Simulation summary

## the reaction SiH2I2* → SiH2I* + I* on Si-terminated C54-TiSi2(111) precovered with 10.3 CH3 per nm², 1.36 nm² cell
harmonic transition-state theory on RPBE//rev-vdW-DF2 results
remark: the surface itself rearranges; the layer rearranges into a lower form than its reference; the layer has a lower arrangement that the search missed; counts from the reactant's rearranged layer; may include a further rebuilding of the surface; the barrier may be too low, as DFT didn't follow the whole path; the reactant is unbound in this method, so this means little
base-10 logarithm of the forward reaction rate constant in s⁻¹ at 200 °C: -6.5
base-10 logarithm of the forward reaction rate constant in s⁻¹ at 300 °C: -2.9
base-10 logarithm of the forward reaction rate constant in s⁻¹ at 400 °C: -0.4